formula; space group; functional; remark; bulk elastic modulus [GPa]
Eu2Co4AsP3; Amm2; DFT (r2SCAN); doubtful: it relaxed to a cell whose proportions differ from the given one's by over 8%; 66
In2Ga2SbAs3; P3m1; DFT (PBEsol); -; 57
FeSn4; I4/mmm; PET-OMat-S (machine-learned potential); -; 54
NaHgSbO4; I-4; MACE-MPA-0 (machine-learned potential); doubtful: it relaxed to a cell whose proportions differ from the given one's by over 8%; 31
CaCuAgIn; F-43m; DFT (PBEsol); -; 68
Sr3MgO; Pm-3m; AM05; -; 37
Rh6GaSn; Cmmm; DFT (PBEsol); -; 240
CdTiBr6; R-3; DFT (PBEsol); -; 25